{"compound": "V3PO7(11-20)", "space_group": "R3m", "system": "12.0 Å thick layer", "method": "r2SCAN", "largest local spin magnetic moment μ_spin [μB]": 1.685}
{"compound": "TiWCN", "space_group": "P3", "system": "neutral vacant Ti site (VTi) (site 3 of 3), supercell size: 36 atoms, reference: pure elements", "method": "HSE06", "remark": "doubtful: it includes the strain energy of another functional's geometry", "energy of formation [eV]": 7.6}
{"compound": "Ni6SiGe", "space_group": "Fm-3m", "method": "PBEsol", "electronic DOS in a window of about ±0.4 eV centered on the Fermi energy [states/eV per atom]": 0.658, "Hill shear modulus [GPa]": 107.7, "VRH-averaged elastic modulus E [GPa]": 279.1, "highest Gamma-point phonon wavenumber of the calculated cell [cm⁻¹]": 332.1, "mixing energy relative to Ni3Si and Ni3Ge in the Pm-3m structure [meV/atom]": 5.483, "VRH Poisson's ratio": 0.296}
{"compound": "Zr2Pt2AlBi", "space_group": "I-42d", "system": "(110) surface, 4.5 Å film", "method": "r2SCAN+SOC", "remark": "doubtful: it includes the strain energy of another functional's geometry", "surface formation energy [J/m²]": 1.6}
{"compound": "Fr2NaInF6(110)", "space_group": "Fm-3m", "system": "12.7 Å thick layer", "method": "HSE06", "E_vac − E_CBM [eV]": 2.0}
{"compound": "Fr2WBr6", "space_group": "Fm-3m", "method": "BEEF-vdW", "cell volume per atom [Å3/atom]": 40}
{"compound": "HfTiMoCo", "space_group": "F-43m", "system": "(110) surface, 8.8 Å film", "method": "HSEsol", "electronic DOS in a window of about ±0.2 eV centered on the Fermi energy [states/eV per atom]": 0.724}
{"compound": "BaGa5(10-10)", "space_group": "P6/mmm", "system": "7.9 Å thick layer", "method": "r2SCAN+SOC", "remark": "doubtful: it includes the strain energy of another functional's geometry", "surface formation energy [J/m²]": 0.5}
{"compound": "Sr2FeO3Br", "space_group": "P4/nmm", "system": "two-dimensional (2D) nanosheet, 2-layer", "method": "rev-vdW-DF2", "magnetic moment [Bohr magnetons per atom]": 0.6}
{"compound": "SnGe3Se2Te2", "space_group": "Pm", "system": "neutral vacant Ge site (VGe) (next to 4 Se and 2 Te), 32-atom supercell", "method": "PBEsol", "average outward relaxation of the first-neighbor shell around the defect [angstrom]": 0.023, "displacement d_max of the most displaced host atom [angstrom]": 0.352}
{"compound": "Ra2TeH2", "system": "(101) film, about 8 Å thick (on the ordered crystal's own axes), with I for the outermost H", "method": "HSE12s", "calculated E_g (direct) [eV]": 2.830}
{"compound": "Mg5Pd4In4", "space_group": "P-1", "system": "neutral B interstitial defect (B_i), supercell size: 26 atoms, reference: pure elements", "method": "HSE06", "remark": "doubtful: it includes the strain energy of another functional's geometry", "energy of formation [eV]": 2.6}
{"compound": "Y3Cu4Si4", "space_group": "C2/m", "system": "Zn substituting for Cu (ZnCu), 1/12 substitution", "method": "HSE06", "electronic DOS in a window of about ±0.4 eV centered on the Fermi energy [states/eV per atom]": 0.151}
{"compound": "Ti5Zn4Al", "space_group": "P4/mmm", "method": "PBEsol", "electronic DOS in a window of about ±0.2 eV centered on the Fermi energy [states/eV per atom]": 1.011, "electron spin polarization in an energy window around E_F [%]": -4.53, "Hill shear modulus [GPa]": 49.35, "VRH-averaged elastic modulus E [GPa]": 130.4, "elastic modulus C11 [GPa]": 143.0, "elastic modulus C12 [GPa]": 110.9}
{"compound": "GaAlTe3(010)", "space_group": "Cc", "system": "18.9 Å thick layer", "method": "HSE06", "mean nearest-neighbor separation [angstrom]": 2.584, "extent of the slab's atomic coordinates along the surface normal [angstrom]": 17.52, "minimum atomic pair distance r_min [angstrom]": 2.515}
{"compound": "LaScIn", "space_group": "P4/nmm", "system": "Zn substituting for In (ZnIn), 1/8 substitution", "method": "SOGGA", "remark": "doubtful: it includes the strain energy of another functional's geometry", "energy of substitution [eV]": 0.7}
{"compound": "CaLa4N4(001)", "space_group": "I4/m", "system": "10.5 Å thick layer", "method": "SG4", "electronic DOS in a window of about ±0.2 eV centered on the Fermi energy [states/eV per atom]": 0.505}
{"compound": "BaLaAgS3", "space_group": "P2_1/m", "system": "neutral S on the Ag site (SAg), supercell size: 24 atoms, reference: pure elements", "method": "PBEsol+D3(BJ)", "remark": "doubtful: it includes the strain energy of another functional's geometry", "energy of formation [eV]": 0.8}
{"compound": "ZrMoS4", "space_group": "P-3m1", "method": "r2SCAN+rVV10", "electronic DOS in a window of about ±0.4 eV centered on the Fermi energy [states/eV per atom]": 0.227}
{"compound": "YFBr2", "space_group": "Immm", "method": "r2SCAN+D3(BJ)", "cell volume per atom [Å3/atom]": 29}
{"compound": "ScZrTaO6", "space_group": "P42nm", "system": "(100) surface, 7.2 Å film", "method": "HISS+SOC", "ionization energy [eV]": 9.4}
{"compound": "Ta5VN10", "space_group": "Amm2", "method": "rMS-RPBEl", "electron effective mass m* [mₑ]": 0.54}
{"compound": "Ti5In2Sn(100)", "space_group": "I4/mmm", "system": "6.2 Å thick layer", "method": "r2SCAN", "electronic DOS in a window of about ±0.2 eV centered on the Fermi energy [states/eV per atom]": 1.432}
{"compound": "PtAu(10-10)", "space_group": "P6_3/mmc", "system": "14.5 Å thick layer", "method": "HISS", "electronic DOS in a window of about ±0.4 eV centered on the Fermi energy [states/eV per atom]": 0.441}
{"compound": "InGa4PAs4(11-20)", "space_group": "R3m", "system": "8.1 Å thick layer", "method": "r2SCAN", "E_vac − E_CBM [eV]": 3.9}
{"compound": "Ba3P2S8 (barium orthothiophosphate)", "space_group": "P-3m1", "method": "rSCAN", "remark": "doubtful: it includes the strain energy of another functional's geometry", "enthalpy of formation [eV per atom]": -1.5}
{"compound": "SrLaAgZn", "space_group": "Pm", "method": "PBEsol", "cell volume per atom [Å3/atom]": 28}
{"compound": "BaAu8Cu4", "space_group": "C2/m", "system": "Ag substituting for Au (14-fold site), 1 in 16", "method": "PBEsol", "energy of substitution [eV]": 0.1}
{"compound": "VMoMnFeAl", "space_group": "R3m", "system": "neutral vacant Mn site (Va_Mn), supercell size: 35 atoms, reference: pure elements", "method": "r2SCAN+rVV10", "energy of formation [eV]": 2.0}
{"compound": "Ir8Al", "space_group": "I4/mmm", "system": "(001) surface, 7.7 Å film", "method": "PBEsol", "work function [eV]": 5.5}
{"compound": "CrSi2", "space_group": "Fddd", "system": "(001) surface, 10.5 Å film", "method": "r2SCAN", "mean nearest-neighbor separation [angstrom]": 2.422, "extent of the slab's atomic coordinates along the surface normal [angstrom]": 8.552, "minimum atomic pair distance r_min [angstrom]": 2.403}
{"compound": "TaIr2Ga(100)", "space_group": "I4/mmm", "system": "4.0 Å thick layer", "method": "r2SCAN", "electronic DOS in a window of about ±0.2 eV centered on the Fermi energy [states/eV per atom]": 0.844}